r2SCAN meta-GGA predicts that a (310) slab of TcTi [Pm-3m, cubic] has a vacuum work function of 3.72 eV.

r2SCAN+rVV10 gives the (0001) surface of Zr2NI2 [P-3m1] a vacuum work function of 3.59 eV.

r2SCAN meta-GGA predicts that a (331) slab of SnNbMn2 [Fm-3m, cubic] has a vacuum work function of 4.37 eV.

r2SCAN meta-GGA predicts that a (431) slab of TcW4 [I4/m, tetragonal] has a vacuum work function of 4.35 eV.

r2SCAN meta-GGA predicts that a (210) slab of B20 MnSi [P213, cubic] has a vacuum work function of 4.42 eV.

r2SCAN meta-GGA predicts that a (110) slab of Ra2Ge [Fm-3m, cubic] has a vacuum work function of 2.22 eV.

r2SCAN+rVV10 predicts that a (211) slab of BiMn [P4/nmm, tetragonal] has a vacuum work function of 4.27 eV.

r2SCAN meta-GGA gives a (210) slab of Al3MnCa2 [P4332, cubic] a vacuum work function of 3.37 eV.

DFT (PBEsol) gives the (112) surface of FeGe2 [I4/mcm] a vacuum work function of 4.47 eV.

r2SCAN meta-GGA predicts that a (102) slab of MnHfSiH [P4/nmm, tetragonal] has a vacuum work function of 3.81 eV.

r2SCAN meta-GGA gives a (111) slab of RhMnB [Pnma, orthorhombic] a vacuum work function of 4.54 eV.

r2SCAN meta-GGA gives the (10-11) surface of HfTi2Ni9 [P63/mmc] (no spin) a vacuum work function of 4.57 eV.

r2SCAN meta-GGA gives a (100) slab of NaCl-type LaSe a vacuum work function of 2.36 eV.

r2SCAN+rVV10 predicts that a (0001) slab of Sn2Pd3S2 [R-3m, rhombohedral] has a vacuum work function of 4.91 eV.

r2SCAN meta-GGA predicts that a (321) slab of IrFe4 [I4/m, tetragonal] has a vacuum work function of 4.19 eV.

r2SCAN meta-GGA predicts that the (01-12) surface of Y2Mn3Ni [R-3m] has a vacuum work function of 3.11 eV.